Calculated properties

## Co5Mo7N12 in R-3
DFT-r2SCAN results
atomic volume: 10 Å³/atom

## hexagonal Cs$_3$Mo$_2$Cl$_9$ in P6$_3$/mmc, hexagonal
r2SCAN+U+rVV10 results
enthalpy of formation: -1.8 eV/atom

## tetragonal MoClF$_2$ in I4$_1$/amd, tetragonal
r2SCAN+U results
total magnetic moment per atom: 0.0 μB/atom

## SrCa2Cl6 in C2/c
r2SCAN+rVV10 results
density ρ: 2.72 g/cm³
atomization energy per atom: 4.40 eV/atom

## cubic thallium bismuth diselenide in Fd$\bar{3}$m, cubic
r2SCAN+rVV10 results
remark: the crystal is unstable
energy released on O$_2$ uptake: 3.11 eV per molecule

## monoclinic MnRuO$_4$ in P2$_1$/c, monoclinic
r2SCAN+U results
current spin polarization along the optimal direction: 0.0 %
maximum altermagnetic splitting ΔE$_{max}$: 0.00 eV
mean altermagnetic spin-splitting energy ⟨ΔE⟩: 0.000 eV
energy by which the lowest altermagnetic ordering is favored over its best non-AM competitor: -2.1 meV per magnetic atom

## orthorhombic ordered K$_{0.5}$Na$_{1.5}$P$_3$ in Fmm2, orthorhombic
r2SCAN+rVV10 results
total magnetic moment per atom: 0.0 μB/atom

## BaNiF4 in R3m, transition: Curie
r2SCAN fit to orders, Monte Carlo results
Curie temperature from exchange parameters fitted to energies of magnetic configurations: 120 K